Computed values

Within r²SCAN, Ge in place of Si at the interface of TiSi(111) on Si(001) (1.12×10¹⁴ per cm²) (remark: an idealized interface; this method failed its lab check) is found to have a dopant segregation energy (interface minus Si bulk) of -0.12 eV, an energy of segregation to the interface from within TiSi of -0.45 eV, a partitioning energy (bulk TiSi minus bulk Si) of 0.33 eV and a ΔSBH for electrons (doped − undoped) of -0.01 eV.

amorphous CaO on GaN was studied in r2SCAN with hybrid band edges (remark: a learned potential made the glass; this method failed a lab check: barrier for electrons), where its conduction-band edge of CaO above that of GaN equals 1.031 eV. As measured, the interface of GaN with CaO has a conduction band offset of 2.5 eV (CaO's edge is the higher, film, XPS).

Within r²SCAN, largely disordered AuBa on amorphous ZrO2 with 7 O/nm² between them (remark: a learned potential made the glass) is found to have a work function of the separated electrode of 2.797 eV.

the Si(110)/Sc5Si3 interface, with As segregated at the interface was studied in r2SCAN with HSE06 band edges (remark: this method failed its lab check), where its Schottky barrier to the conduction band equals 0.27 eV and its Schottky barrier to the valence band equals 0.85 eV.

orthorhombic CuTe(001) grown on tetragonal ZnGeAs2(110) was studied in r2SCAN+rVV10, where its minimum interfacial distance equals 3.27 angstrom and its interfacial dipole energy equals -0.24 eV.

aluminum replacing silicon at the interface between CoSi2(110) and Si(110) (2D concentration of 1.59×10¹⁴ atoms per cm²) was studied in HSE (remark: the contact is strongly strained; the reference site may not be converged; an idealized interface; the same calculation in r2SCAN failed its lab check), where its dopant segregation energy (interface minus Si bulk) equals -1.36 eV, its energy of segregation to the interface from within CoSi2 equals -0.32 eV and its partitioning energy (bulk CoSi2 minus bulk Si) equals -1.04 eV.

Ta(110) on MgF2(110) (rutile structure) was studied in r2SCAN+rVV10, where its interfacial spacing d equals 2.19 angstrom.

Within r²SCAN, the Si(001)/Ru2Si interface, with Bi segregated at the interface is found to have a specific interface energy γ_i of 0.21 J/m².

body-centered cubic Mo(100) grown on hexagonal Nb3S4(10-10) was studied in r2SCAN+rVV10, where its work of separation W_sep equals 2.61 J/m², its minimum interfacial distance equals 2.31 angstrom and its work function of Mo minus that of Nb3S4 equals -1.05 eV.

a Nb3Ta gate electrode on a-HfO2 was studied in r²SCAN (remark: a learned potential made the glass; this method failed a lab check: effective work function on HfO₂), where its effective work function equals 3.804 eV.

cubic GaN(110) with a cubic Pd16S7(110) overlayer was studied in r2SCAN+rVV10 with HSE06 band edges (remark: this method failed a lab check: a barrier's change between two metals on one substrate), where its Schottky barrier to the conduction band equals 1.15 eV and its Schottky barrier to the valence band equals 1.86 eV.

Within HSE, P_Ge at the Al(001)/Ge(001) interface (2D concentration of 1.55×10¹⁴ atoms per cm²) (remark: an idealized interface; the same calculation in r2SCAN failed its lab check) is found to have a ΔSBH for electrons (doped − undoped) of -0.04 eV.

ErSi on InP(110) was studied in r2SCAN with HSE06 band edges (remark: this method failed a lab check: a barrier's change between two contacts on one III–V crystal; this method failed a lab check: a barrier's change between two nitrides or other such compounds on Si or Ge; 4f levels left out), where its Schottky barrier to the conduction band equals 0.20 eV and its Schottky barrier to the valence band equals 1.14 eV.

P-4m2 AlGaAs2(112) [zincblende (110)] on F-43m BP(110) was studied in r2SCAN+rVV10 with HSE06 band edges, where its valence-band edge of AlGaAs2 above that of BP equals -0.30 eV and its conduction-band edge of AlGaAs2 above that of BP equals -0.50 eV.

Within r²SCAN, a-Ta0.6Ga0.4O2.1/4H-SiC (remark: a learned potential made the glass) is found to have an insulator density of 6.001 g cm⁻³ and an ion-clamped dielectric constant of the insulator of 3.448.

a-SiO2/largely crystalline HfO2 with a layer of (Lu,Nd)O_x, Lu:Nd = 50:50 was studied in r2SCAN with HSE06's opening (remark: a learned potential made the glass; 4f levels left out), where its computed band gap E_g of the slab equals 5.072 eV.

a Bi2Te2Se/MoS2 van der Waals heterostructure was studied in r2SCAN+rVV10 with HSE06 band edges (remark: this method failed a lab check: barrier for holes), where its valence-band edge of MoS2 above that of Bi2Te2Se equals -0.546 eV.

Within dielectric-dependent PBE0, a-Ta0.6Ca0.4O1.9/GaN (remark: a learned potential made the glass) is found to have a computed energy gap of the insulator of 6.281 eV.

Within r2SCAN+rVV10 with HSE06 band edges, a film of Al(001) on NaCl(001) is found to have a Schottky barrier to the conduction band of 3.21 eV.

hexagonal YCu5(10-10) grown on orthorhombic perovskite BaTiO3(100) was studied in r2SCAN+rVV10 (remark: this method failed a lab check: work of separation), where its work of separation W_sep equals 2.54 J/m².

Within r2SCAN with HSE06 band edges, a largely disordered CaMg gate electrode on a-HfO2, with 4.5 interfacial O atoms per nm² (remark: a learned potential made the glass; doubtful) is found to have a Schottky barrier to the valence band of 4.658 eV.

Within r2SCAN+rVV10, a HfSeS/WTeSe van der Waals heterostructure is found to have an interlayer binding energy per unit area of 15.52 meV Å⁻², a vdW gap width of 3.437 angstrom and an interface dipole potential step of 0.046 eV.

Within r²SCAN, the 6H-SiC(0001)/Ti interface is found to have a specific interface energy γ_i of -2.19 J/m².

Within r2SCAN+rVV10, tetragonal CdZnTe2(100) [zincblende (110)] grown on marcasite-type OsSb2(110) is found to have a work of separation W_sep of 0.50 J/m², a minimum interfacial distance of 2.94 angstrom and an interfacial dipole energy of 0.42 eV.